MS1 run on Sc2TiZn [P4/mmm, no. 123] (remark: doubtful: it includes the strain energy of another functional's geometry) finished: formation energy from the elements = -0.13 eV/atom
DFT (r2SCAN) run on B4NP2Sb [P3m1, no. 156] finished: formation energy from the elements = 0.14 eV/atom
PET-OMat-S (machine-learned potential) run on Mo3Sb [Pm-3n] finished: formation energy from the elements = 0.10 eV/atom
PBEsol+D3 run on ordered Ba0.5Sr0.5Al2O4 [P-31m, no. 162] (remark: doubtful: it includes the strain energy of another functional's geometry) finished: formation energy from the elements = -3.18 eV/atom
DFT-PBEsol run on ordered K0.25Na0.25Li0.5BeP [C2/m, no. 12] finished: formation energy from the elements = -0.49 eV/atom
OFR2 run on ZrPtSi [Pnma] (remark: doubtful: it includes the strain energy of another functional's geometry) finished: formation energy from the elements = -1.18 eV/atom
DFT-PBEsol run on ordered Ba0.5Sr0.5ZnIn [P-3m1, no. 164] finished: formation energy from the elements = -0.34 eV/atom
MACE-MPA-0 (machine-learned potential) run on IrGaS [Pmn21, no. 31] finished: formation energy from the elements = -0.35 eV/atom